DFT results

| crystal | case | method | magnetic-ion share of the DMFT DOS at the gap edge where that share is smaller (0 if gapless or if a wide band sets the gap) [%] |
|---|---|---|---|
| full-Heusler Co<sub>2</sub>FeSi | double counting: fixed, kelvin: 600 | r2SCAN+DMFT at 600 K with a fixed double counting | 0.00 |